{"compound": "InGaO3", "space_group": "R3c", "method": "r²SCAN, of the electrons alone, at long wavelengths", "refractive index": 2.072, "birefringence": 0.054}
{"compound": "pyrochlore Ca2Sb2O7", "method": "HSE06, of the electrons alone, at long wavelengths", "refractive index": 1.894, "birefringence": 0.000}
{"compound": "Sc2WO6", "space_group": "P2/c", "method": "r²SCAN, of the electrons alone, at long wavelengths", "refractive index": 2.272, "birefringence": 0.115}
{"compound": "SrIn2P2", "space_group": "P63/mmc", "method": "r²SCAN, of the electrons alone, at long wavelengths", "refractive index": 3.155, "birefringence": 0.122}
{"compound": "Lu4Sc4GaAl7O24", "space_group": "P-1", "method": "HSE06, of the electrons alone, at long wavelengths", "refractive index": 1.955, "birefringence": 0.039}
{"compound": "ScGa2AlO6", "space_group": "Pna21", "method": "PBE0, of the electrons alone, at long wavelengths", "refractive index": 1.876, "birefringence": 0.006}
{"compound": "bixbyite Al2O3", "measured": "Al2O3 (corundum, R-3c): size of the birefringence 0.008 (single crystal, visible); Al2O3 (phase not stated): refractive index 1.755 (at 1030 nm)", "method": "HSE06, of the electrons alone, at long wavelengths", "refractive index": 1.734, "birefringence": 0.000}
{"compound": "CaAg3F6", "space_group": "Cmmm", "method": "HSE06, on the structure from r²SCAN, of the electrons alone, at long wavelengths", "refractive index": 1.776, "birefringence": 0.223}
{"compound": "GaAlO3", "space_group": "Pna21", "method": "r²SCAN, of the electrons alone, at long wavelengths", "refractive index": 1.853, "birefringence": 0.009}
{"compound": "Gd2Zr2O7", "space_group": "Fd-3m", "method": "HSE06, on the structure from r²SCAN, of the electrons alone, at long wavelengths", "refractive index": 2.046, "birefringence": 0.000}
{"compound": "NaBaHfSbO6", "space_group": "P42/mmc", "method": "HSE06, of the electrons alone, at long wavelengths", "refractive index": 1.934, "birefringence": 0.004}
{"compound": "ZnSc3InGa4TiO15", "space_group": "C2", "method": "r²SCAN, of the electrons alone, at long wavelengths", "refractive index": 2.007, "birefringence": 0.108}